According to r²SCAN, the strontium yttrium uranium nitride Sr3Y2UN6 (C2/m) has an electron DOS effective mass of 4.7 m₀, a conduction band effective density of states N_c at 300 K of 2.5e+20 per cm³, a spacing of the two lowest CBs of 0.05 eV, an effective mass (holes) of 3.8 m₀, a valence-band density-of-states effective mass of 12 m₀ and an effective DOS N_v (T = 300 K) of 1e+21 per cm³.

At the r2SCAN+rVV10 level, Fe4Te3S (P4mm) shows an electron DOS effective mass of 6.2 m₀, a conduction band effective density of states N_c at 300 K of 3.8e+20 per cm³, an energy offset of the next same-spin conduction band of 0.00 eV, an effective mass (holes) of 1.3 m₀, a valence-band density-of-states effective mass of 2.0 m₀ and an effective DOS N_v (T = 300 K) of 7.1e+19 per cm³.

According to r²SCAN, the rubidium thallium bismuth oxide Rb2TlBiO4 (I-4) has an electron DOS effective mass of 2.5 m₀, a conduction band effective density of states N_c at 300 K of 9.8e+19 per cm³, a spacing of the two lowest CBs of 1.72 eV, an effective mass (holes) of 1.2 m₀, a valence-band density-of-states effective mass of 1.2 m₀ and an effective DOS N_v (T = 300 K) of 3.2e+19 per cm³.

According to r²SCAN, the mercury molybdenum oxide Hg2Mo2O7 (P-1) has an electron DOS effective mass of 1.3 m₀, a conduction band effective density of states N_c at 300 K of 3.6e+19 per cm³, a spacing of the two lowest CBs of 0.35 eV, an effective mass (holes) of 2.2 m₀, a valence-band density-of-states effective mass of 3.8 m₀ and an effective DOS N_v (T = 300 K) of 1.9e+20 per cm³.

At the r2SCAN+U+rVV10 level, Mn2I3Br (P3m1) shows an electron DOS effective mass of 3.4 m₀, a conduction band effective density of states N_c at 300 K of 1.6e+20 per cm³, an energy offset of the next same-spin conduction band of 0.46 eV, an E_CBM(opposite spin) − E_CBM of 0.03 eV, an effective mass (holes) of 1.7 m₀ and a valence-band density-of-states effective mass of 2.6 m₀.

At the r2SCAN+rVV10 level, the silver plutonium bromide AgPuBr5 (C2/c) shows an electron DOS effective mass of 4.6 m₀, a conduction band effective density of states N_c at 300 K of 2.5e+20 per cm³, an energy offset of the next same-spin conduction band of 0.00 eV, an E_CBM(opposite spin) − E_CBM of 1.42 eV, an effective mass (holes) of 10 m₀ and a valence-band density-of-states effective mass of 7.7 m₀.

At the r²SCAN level, the barium rhenium hydride Ba2ReH7 (Fmm2) shows an electron DOS effective mass of 1.3 m₀, a conduction band effective density of states N_c at 300 K of 3.7e+19 per cm³, a spacing of the two lowest CBs of 0.16 eV, an effective mass (holes) of 3.6 m₀, a valence-band density-of-states effective mass of 5.4 m₀ and an effective DOS N_v (T = 300 K) of 3.1e+20 per cm³.

At the r²SCAN level, RuTa2O7F (Cmmm) shows an electron DOS effective mass of 9.1 m₀, a conduction band effective density of states N_c at 300 K of 6.9e+20 per cm³, an energy offset of the next same-spin conduction band of 0.54 eV, an effective mass (holes) of 1.4 m₀, a valence-band density-of-states effective mass of 4.8 m₀ and an effective DOS N_v (T = 300 K) of 2.6e+20 per cm³.

According to r2SCAN+U, the lithium chromium osmium oxide Li4CrOsO6 (C2) has an electron DOS effective mass of 11 m₀, a conduction band effective density of states N_c at 300 K of 9.3e+20 per cm³, an energy offset of the next same-spin conduction band of 0.08 eV, an effective mass (holes) of 9.4 m₀, a valence-band density-of-states effective mass of 13 m₀ and an effective DOS N_v (T = 300 K) of 1.2e+21 per cm³.

According to r2SCAN+rVV10, the rubidium neptunium zirconium sulfide Rb3Np3ZrS8 (R-3m) has an electron DOS effective mass of 0.30 m₀, a conduction band effective density of states N_c at 300 K of 4e+18 per cm³, an energy offset of the next same-spin conduction band of 0.24 eV, an E_CBM(opposite spin) − E_CBM of 0.35 eV, an effective mass (holes) of 1.1 m₀ and a valence-band density-of-states effective mass of 1.6 m₀.

According to r²SCAN, the sodium protactinium tin sulfide Na3PaSn2S6 (C2/m) has an electron DOS effective mass of 19 m₀, a conduction band effective density of states N_c at 300 K of 2e+21 per cm³, a spacing of the two lowest CBs of 0.09 eV, an effective mass (holes) of 0.81 m₀, a valence-band density-of-states effective mass of 3.1 m₀ and an effective DOS N_v (T = 300 K) of 1.3e+20 per cm³.

At the r2SCAN+U level, CeVSbO6 (P-31c) shows an electron DOS effective mass of 25 m₀, a conduction band effective density of states N_c at 300 K of 3.1e+21 per cm³, an energy offset of the next same-spin conduction band of 0.00 eV, an E_CBM(opposite spin) − E_CBM of 0.28 eV, an effective mass (holes) of 4.0 m₀ and a valence-band density-of-states effective mass of 3.5 m₀.

According to r²SCAN, the sodium manganese hydride Na3MnH7 (Fmm2) has an electron DOS effective mass of 3.2 m₀, a conduction band effective density of states N_c at 300 K of 1.4e+20 per cm³, an energy offset of the next same-spin conduction band of 1.17 eV, an effective mass (holes) of 30 m₀, a valence-band density-of-states effective mass of 15 m₀ and an effective DOS N_v (T = 300 K) of 1.4e+21 per cm³.

At the r²SCAN level, the radium zinc fluoride Ra2ZnF6 (I4/mmm) shows an electron DOS effective mass of 0.49 m₀, a conduction band effective density of states N_c at 300 K of 8.5e+18 per cm³, a spacing of the two lowest CBs of 2.03 eV, an effective mass (holes) of 5.1 m₀, a valence-band density-of-states effective mass of 8.9 m₀ and an effective DOS N_v (T = 300 K) of 6.6e+20 per cm³.

According to r²SCAN, Ba2YO3Br (P4/nmm) has an electron DOS effective mass of 0.88 m₀, a conduction band effective density of states N_c at 300 K of 2.1e+19 per cm³, a spacing of the two lowest CBs of 0.49 eV, an effective mass (holes) of 1.8 m₀, a valence-band density-of-states effective mass of 3.9 m₀ and an effective DOS N_v (T = 300 K) of 1.9e+20 per cm³.

According to r2SCAN+rVV10, IrSeCl (P3m1) has an electron DOS effective mass of 4.3 m₀, a conduction band effective density of states N_c at 300 K of 2.2e+20 per cm³, a spacing of the two lowest CBs of 0.03 eV, an effective mass (holes) of 1.2 m₀, a valence-band density-of-states effective mass of 4.6 m₀ and an effective DOS N_v (T = 300 K) of 2.5e+20 per cm³.

At the r2SCAN+U level, Fe(SO4)2 (P1) shows an electron DOS effective mass of 7.0 m₀, a conduction band effective density of states N_c at 300 K of 4.6e+20 per cm³, an energy offset of the next same-spin conduction band of 0.02 eV, an E_CBM(opposite spin) − E_CBM of 1.87 eV, an effective mass (holes) of 11 m₀ and a valence-band density-of-states effective mass of 5.9 m₀.

At the r²SCAN level, Ba2CuWO6 (C2/m) shows an electron DOS effective mass of 22 m₀, a conduction band effective density of states N_c at 300 K of 2.6e+21 per cm³, an energy offset of the next same-spin conduction band of 1.38 eV, an effective mass (holes) of 3.4 m₀, a valence-band density-of-states effective mass of 5.0 m₀ and an effective DOS N_v (T = 300 K) of 2.8e+20 per cm³.

At the r2SCAN+U level, Sr4Mn3O8Cl2 (I4/mmm) shows an electron DOS effective mass of 0.82 m₀, a conduction band effective density of states N_c at 300 K of 1.9e+19 per cm³, an energy offset of the next same-spin conduction band of 0.46 eV, an effective mass (holes) of 4.9 m₀, a valence-band density-of-states effective mass of 4.0 m₀ and an effective DOS N_v (T = 300 K) of 2e+20 per cm³.

According to r²SCAN, the magnesium manganese selenide Mg3MnSe4 (P2/c) has an electron DOS effective mass of 0.67 m₀, a conduction band effective density of states N_c at 300 K of 1.4e+19 per cm³, an energy offset of the next same-spin conduction band of 0.00 eV, an effective mass (holes) of 0.85 m₀, a valence-band density-of-states effective mass of 1.0 m₀ and an effective DOS N_v (T = 300 K) of 2.6e+19 per cm³.

According to r2SCAN+rVV10, Tl2MgGeSe4 (I-42m) has an electron DOS effective mass of 0.39 m₀, a conduction band effective density of states N_c at 300 K of 6e+18 per cm³, a spacing of the two lowest CBs of 1.22 eV, an effective mass (holes) of 0.57 m₀, a valence-band density-of-states effective mass of 1.0 m₀ and an effective DOS N_v (T = 300 K) of 2.7e+19 per cm³.

At the r2SCAN+U level, Na2Fe(CO3)(SO4) (P21/m) shows an electron DOS effective mass of 21 m₀, a conduction band effective density of states N_c at 300 K of 2.4e+21 per cm³, an energy offset of the next same-spin conduction band of 0.00 eV, a valence-band density-of-states effective mass of 20 m₀, an effective DOS N_v (T = 300 K) of 2.2e+21 per cm³ and a separation of the two highest valence bands in the VBM spin channel of 0.04 eV.

At the r²SCAN level, CsAc(SeO4)2 (P-3) shows an electron DOS effective mass of 0.59 m₀, a conduction band effective density of states N_c at 300 K of 1.1e+19 per cm³, a spacing of the two lowest CBs of 1.25 eV, an effective mass (holes) of 4.5 m₀, a valence-band density-of-states effective mass of 7.9 m₀ and an effective DOS N_v (T = 300 K) of 5.6e+20 per cm³.

At the r²SCAN level, K2Zn(H2P2O7)2·2H2O (P-1) shows an electron DOS effective mass of 0.52 m₀, a conduction band effective density of states N_c at 300 K of 9.4e+18 per cm³, a spacing of the two lowest CBs of 2.27 eV, an effective mass (holes) of 9.3 m₀, a valence-band density-of-states effective mass of 8.5 m₀ and an effective DOS N_v (T = 300 K) of 6.2e+20 per cm³.